{"formula": "CaGePRh2(100)", "sg": "I4mm", "case": "4.0 Å film", "xc": "r2SCAN+D3(BJ)", "work function Φ [eV]": 4.1}
{"formula": "barium calcium iron nitride (BaCaFeN2)", "sg": "C2/m", "case": "(010) surface plane, 4.9 Å film", "xc": "DFT-PBEsol", "remark": "not the ground state", "work function Φ [eV]": 2.5}